DFT results

| crystal | symmetry | case | theory | remark | result | experiment |
|---|---|---|---|---|---|---|
| RbBeP | P-6m2 | - | r2SCAN | - | conduction-band effective mass 0.34 m₀ | - |
| MgZrPtAg | F-43m | - | EAM (force field) | - | polycrystalline longitudinal elastic wave velocity v_l 4.539 km s⁻¹; polycrystalline shear wave velocity 1.931 km s⁻¹; Debye temperature derived from elastic moduli 245.1 K | - |
| MgPb2SnSe4 | C2/m | - | HSE06 | - | calculated minimum direct band gap 0.875 eV | - |
| Cs2PtS2 | Immm | - | HSE06@PBE | - | calculated minimum direct band gap 2.704 eV | - |
| Pt3Ga | Pm-3m | in the Pt3Pb lattice | BEEF-vdW | - | electronic density of states near the Fermi level (within about 0.2 eV) 0.935 states/eV per atom; avg. Fermi velocity v_F 2.882 10⁵ m/s | - |
| ordered Mg2Sn0.5Ge0.5O4 | P3m1 | - | rigid-ion Morse (force field) | - | lowest zone-centre optic mode frequency (negative when imaginary) -98.84 cm-1 | - |
| Ag2HgSe4 | I41/a | - | r2SCAN+SOC | - | enthalpy of formation -0.03 eV/atom | - |
| YCo2Ag | P4/mmm | in the ScCo2Ag lattice | WC | - | magnetization M 0.40 μB/atom | - |
| ZrRh2Ag | P4/mmm | - | r2SCAN | - | electronic density of states near the Fermi level (within about 0.2 eV) 0.857 states/eV per atom; avg. Fermi velocity v_F 3.105 10⁵ m/s | - |
| LiZn2ScSe4 | I-42m | under 1 GPa | vdW-DF3-opt2 | - | calculated E_g 2.08 eV | - |
| Cs4H4TeS3 | Cm | - | r2SCAN | without LO-TO splitting | maximum zone-center phonon frequency (no LO-TO splitting) 4271 cm-1 | - |
| Ti2InC | P63/mmc | +1.2% biaxial strain in the (10-10) plane | r2SCAN | - | resistivity ρ at 300 K 12.7 μΩ cm | unstrained Ti2InC (P63/mmc): resistivity = 20 μΩ cm (300 K) |